Calculated properties

We ran G0W0@ωB97X-D3(BJ)//ωB97X-D3(BJ) on gaseous VI2 (name: vanadium diiodide) (remark: not checked against measurements) and found that its binding energy of the occupied level numbered 1 from the HOMO, degenerate sets counted once is 9.7 eV, its binding energy of the occupied level numbered 2 from the HOMO, degenerate sets counted once is 9.8 eV, its binding energy of the occupied level numbered 3 from the HOMO, degenerate sets counted once is 10.1 eV, its binding energy of the occupied level numbered 4 from the HOMO, degenerate sets counted once is 10.2 eV, its binding energy of the occupied level numbered 5 from the HOMO, degenerate sets counted once is 10.6 eV and its binding energy of the occupied level numbered 6 from the HOMO, degenerate sets counted once is 10.8 eV.
When gaseous InMe2F (name: fluorodimethylindium) is calculated with G0W0@ωB97X-D3(BJ)//ωB97X-D3(BJ), the binding energy of the occupied level numbered 1 from the HOMO, degenerate sets counted once is 10.1 eV.
When gaseous Ru(CO)3(NMe3) (name: tricarbonyl(trimethylamine)ruthenium) is calculated with G0W0@ωB97X-D3(BJ)//ωB97X-D3(BJ) (remark: not checked against measurements), the binding energy of the occupied level numbered 1 from the HOMO, degenerate sets counted once is 7.4 eV, the binding energy of the occupied level numbered 2 from the HOMO, degenerate sets counted once is 8.2 eV, the binding energy of the occupied level numbered 3 from the HOMO, degenerate sets counted once is 9.1 eV, the binding energy of the occupied level numbered 4 from the HOMO, degenerate sets counted once is 11.1 eV, the binding energy of the occupied level numbered 5 from the HOMO, degenerate sets counted once is 13.8 eV and the binding energy of the occupied level numbered 6 from the HOMO, degenerate sets counted once is 13.9 eV.
We ran G0W0@ωB97X-D3(BJ)//ωB97X-D3(BJ) on gaseous MnH(CO)3 (name: tricarbonylhydridomanganese) (remark: not checked against measurements; a ground state's spin is unsure) and found that its binding energy of the occupied level numbered 1 from the HOMO, degenerate sets counted once is 7.2 eV, its binding energy of the occupied level numbered 2 from the HOMO, degenerate sets counted once is 7.7 eV, its binding energy of the occupied level numbered 3 from the HOMO, degenerate sets counted once is 8.6 eV, its binding energy of the occupied level numbered 4 from the HOMO, degenerate sets counted once is 9.0 eV, its binding energy of the occupied level numbered 5 from the HOMO, degenerate sets counted once is 9.4 eV and its binding energy of the occupied level numbered 6 from the HOMO, degenerate sets counted once is 10.2 eV.
When gaseous AlFCl2 (name: dichlorofluoroaluminium) is calculated with G0W0@ωB97X-D3(BJ)//ωB97X-D3(BJ), the binding energy of the occupied level numbered 1 from the HOMO, degenerate sets counted once is 12.5 eV.
When gaseous SnCl2 (name: tin dichloride) is calculated with G0W0@ωB97X-D3(BJ)//ωB97X-D3(BJ), the binding energy of the occupied level numbered 1 from the HOMO, degenerate sets counted once is 10.3 eV.
We ran G0W0@ωB97X-D3(BJ)//ωB97X-D3(BJ) on gaseous CH2=C=O (name: ketene) and found that its binding energy of the occupied level numbered 1 from the HOMO, degenerate sets counted once is 9.8 eV, its binding energy of the occupied level numbered 2 from the HOMO, degenerate sets counted once is 14.6 eV, its binding energy of the occupied level numbered 3 from the HOMO, degenerate sets counted once is 15.9 eV, its binding energy of the occupied level numbered 4 from the HOMO, degenerate sets counted once is 16.9 eV, its binding energy of the occupied level numbered 5 from the HOMO, degenerate sets counted once is 17.0 eV and its binding energy of the occupied level numbered 6 from the HOMO, degenerate sets counted once is 18.5 eV.
When gaseous SnF(OH)2 (name: fluorodihydroxotin) is calculated with G0W0@ωB97X-D3(BJ)//ωB97X-D3(BJ) (remark: not checked against measurements), the binding energy of the occupied level numbered 1 from the HOMO, degenerate sets counted once is 9.9 eV, the binding energy of the occupied level numbered 2 from the HOMO, degenerate sets counted once is 11.9 eV, the binding energy of the occupied level numbered 3 from the HOMO, degenerate sets counted once is 12.3 eV, the binding energy of the occupied level numbered 4 from the HOMO, degenerate sets counted once is 12.6 eV, the binding energy of the occupied level numbered 5 from the HOMO, degenerate sets counted once is 13.1 eV and the binding energy of the occupied level numbered 6 from the HOMO, degenerate sets counted once is 13.7 eV.
We ran G0W0@ωB97X-D3(BJ)//ωB97X-D3(BJ) on gaseous SnH3Me (name: trihydrido(methyl)tin) and found that its binding energy of the occupied level numbered 1 from the HOMO, degenerate sets counted once is 10.9 eV.
We ran G0W0@ωB97X-D3(BJ)//ωB97X-D3(BJ) on gaseous Si(allyl)(OMe)3 (name: (allyl)trimethoxysilane) and found that its binding energy of the occupied level numbered 1 from the HOMO, degenerate sets counted once is 9.4 eV, its binding energy of the occupied level numbered 2 from the HOMO, degenerate sets counted once is 10.9 eV, its binding energy of the occupied level numbered 3 from the HOMO, degenerate sets counted once is 11.1 eV, its binding energy of the occupied level numbered 4 from the HOMO, degenerate sets counted once is 11.6 eV, its binding energy of the occupied level numbered 5 from the HOMO, degenerate sets counted once is 12.3 eV and its binding energy of the occupied level numbered 6 from the HOMO, degenerate sets counted once is 12.4 eV.
We ran G0W0@ωB97X-D3(BJ)//ωB97X-D3(BJ) on gaseous AlH2(OMe) (name: dihydrido(methoxo)aluminium) and found that its binding energy of the occupied level numbered 1 from the HOMO, degenerate sets counted once is 11.0 eV.
When gaseous GaF3(PMe3) (name: trifluoro(trimethylphosphine)gallium) is calculated with G0W0@ωB97X-D3(BJ)//ωB97X-D3(BJ), the binding energy of the occupied level numbered 1 from the HOMO, degenerate sets counted once is 11.0 eV.